Simulation summary

## low-cristobalite SiO₂(101) (single-silanol coverage: 4.9 nm⁻²), band of the O-H stretch of OH bonded to Sn (one mode per cell) at the reacting site after the step Sn-O-H* + HfCl4 → Sn-O-HfCl3* + HCl (earlier: SnCl4 binds at O-H and loses Cl as HCl, then H2O replaces the grafted group's Cl with OH, releasing HCl (three times)), cell area 1.6 nm²
rev-vdW-DF2 results
remark: not checked against measurements; the product may have lower forms
infrared intensity (per cell, field normal to the surface): 4.2 km/mol